PBEsol run on Ca2CrNbO6 (P21/c), (010) facet, 5.5 Å film (remark: not the ground state) finished: surface formation energy = 1.28 J m-2
r²SCAN run on Hf3Zr3PdSb2 (P31m), neutral Hf-on-Zr antisite, 27-atom cell, from the pure elements finished: defect formation energy = 0.34 eV
vdW-DF3-opt1 run on ZnTe (F-43m) finished: theoretical widest DOS gap near the Fermi level EF = 1.184 eV, theoretical energy gap between occupied and unoccupied states = 1.184 eV [experiment: band gap = 2.2 eV (approximate)]
HSE06 run on Cd3Hg2Te5 (Imm2) finished: lattice parameter a = 4.648 Å, lattice constant b = 23.20 Å, lattice constant c = 6.556 Å, density = 6.466 g/cm³, average nearest-neighbour interatomic distance = 2.841 Å, shortest interatomic distance d_min = 2.839 Å
r²SCAN run on Cr4ZnGaS8 (I-4m2), neutral Cr vacancy, 28-atom cell, from the pure elements finished: defect formation energy = 2.61 eV
LDA run on Ga3NP2 (Imm2), (010) facet, 21.9 Å film (remark: doubtful: it includes the strain energy of another functional's geometry) finished: surface formation energy = 1.03 J m-2
EAM (force field) run on CoPt6Ni5 (Cmmm) finished: K0 = 217 GPa
PET-OMat-S (machine-learned potential) run on Sc4Au2CuGa (R-3m) (remark: without LO-TO splitting) finished: ω_max(Γ) = 212 1/cm